At the r2SCAN level, Ba5Ge3 (space group P4/ncc) shows a ⟨V_Bader⟩(Ba) of 33.8 Å^3 and a ⟨V_Bader⟩(Ge) of 45.5 Å^3.
At the r2SCAN shifted to the HSE06 gap level, HoN₄SmY₂ (space group P2/m) shows a long-wavelength refractive index of 3.06, an optical permittivity ε_opt of 9.38, a RI at 589 nm of 2.91, a double refraction at long wavelengths of 0.006, a birefringence at 589 nm of 0.021 and a threshold energy for direct absorption of 1 per micrometer of 1.17 eV.